Simulation summary

With HSE06, we obtain for rubidium hexachloroplumbate (Fm-3m, No. 225) a calculated band gap of 2.3 eV.
With r²SCAN+rVV10 shifted to the HSE06 gap, we obtain for C20H16Cl2O4S2 (P-1, No. 2) a refractive index at long wavelengths of 1.83, an electronic permittivity of 3.37, a refractive index at 589 nm of 1.89, a birefringence at long wavelengths of 0.235, a birefringence at 589 nm of 0.270 and a Abbe number of 20.
With r2SCAN, we obtain for Rb2Cd3ScF12 (R-3m) a magnetic moment of 0.1 μB/atom.
Calculations on NaPbMnO4 (Imma, No. 74) with HSE06 yield a sizes of the largest moments within atomic spheres (Mn) of 3.41 μB.
Calculations on Sc3Si (P42/n) with r2SCAN yield a states at the Fermi level of 0.94 per eV per atom.
Calculations on CaMgAl (Amm2, No. 38) with r2SCAN yield an elastic constant (C44) of 33.3 GPa, an elastic constant (C55) of 29.6 GPa and an elastic constant (C66) of 30.7 GPa.
Calculations on ABW-type CsAlSiO4 with r2SCAN yield a quadrupole coupling size (Al) of 0.772 MHz, a highest NQR line (Al) of 0.225 MHz, a field gradient Vzz (Si) of 0.167 ×10²¹ V/m² and a field gradient's asymmetry (Si) of 0.88.
With r2SCAN, we obtain for ErNiGa (Pnma) an absorption of a small sphere in water (400 to 700 nm) of 19 μm²/μm³ and an absorption of a small sphere in water (700 to 1350 nm) of 5.8 μm²/μm³.
Calculations on Rb2K2HgAs2 (R-3m, No. 166) with HSE06 yield a calculated band gap of 1.3 eV.
With r2SCAN, we obtain for Y2RuZn4 (P4/nmm, No. 129) a shear modulus of 54.1 GPa, a Young's modulus of 137 GPa, a Poisson ratio of 0.27, a density of 7.12 g/cm³, a hydrostatic bulk modulus of 98.5 GPa and a universal anisotropy index of 0.14.
Calculations on Ta2MnFe3 (P63/mmc, No. 194) with r2SCAN yield a quadrupole coupling size (Mn) of 10.5 MHz, a highest NQR line (Mn) of 3.14 MHz, a field gradient Vzz (Fe) of -4.52 ×10²¹ V/m² and a field gradient's asymmetry (Fe) of 0.38.
Calculations on Ac2N2Te (C2/c) with r2SCAN yield a hole mass (along b) of 0.34 m_e, a hole mass (at 11° from [10−1]) of 1.3 m_e and a hole mass (at 29° from [101]) of 7.3 m_e.
With r²SCAN+U, we obtain for Na2BaCuV2O8 (C2/c, No. 15) a magnetic moment of 0.1 μB/atom.
With r²SCAN+rVV10, we obtain for YTe2 (P4/nmm, No. 129) a mean Bader basin volume (Y) of 16.4 Å³ and a mean Bader basin volume (Te) of 35.2 Å³.
With r2SCAN, we obtain for Sc4Pd2InGa (R-3m, No. 166) a states at the Fermi level per eV per atom of its element (Sc 3d) of 0.69, a states at the Fermi level per eV per atom of its element (Pd 4d) of 0.35, a states at the Fermi level per eV per atom of its element (In 5s) of 0.026, a states at the Fermi level per eV per atom of its element (In 5p) of 0.57, a states at the Fermi level per eV per atom of its element (Ga 4s) of 0.015 and a states at the Fermi level per eV per atom of its element (Ga 4p) of 0.58.
Calculations on Mn6Sn2CN (P4/mmm, No. 123) with r2SCAN yield a states at the Fermi level of 0.33 per eV per atom.